DFT results

Crystal  Symmetry  Functional  Bulk elastic modulus [GPa]
Po2Te3  P3m1  r2SCAN+rVV10  25
monoclinic AcO₄Ta  P2₁/c, No. 14  r2SCAN  130
Cu2MgO3  Pmmn  r2SCAN+U  112
hexagonal ordered ZnSe₀.₂₅S₀.₇₅  P6₃mc, No. 186  r2SCAN  74
monoclinic Na₂NiO₄Pb  P2/m, No. 10  r2SCAN+U  103
orthorhombic CrF₆MgV  Pmn2₁, No. 31  r2SCAN  79
cubic O₄Pd₃Sr  Pm3̄n, No. 223  r2SCAN  174
tetragonal AsMoNb₂Sb₂Te₄  I4̄2m, No. 121  r2SCAN+rVV10  111
MgBe4S5  I-4  r2SCAN+rVV10  89
orthorhombic SiTaV  Pnma, No. 62  r2SCAN  221
rhombohedral NiO₈Zn₇  R3m, No. 160  r2SCAN+U  148
orthorhombic lanthanum oxycarbonate (La₂O₂(CO₃))  Cmcm, No. 63  r2SCAN  115
orthorhombic BBeGaO₄  I2₁2₁2₁, No. 24  r2SCAN  208
tetragonal Co₄FeTa  P4/mmm, No. 123  r2SCAN  197
SnSb4  R-3m  r2SCAN+rVV10  61
GaAlTe5  I-4  r2SCAN+rVV10  24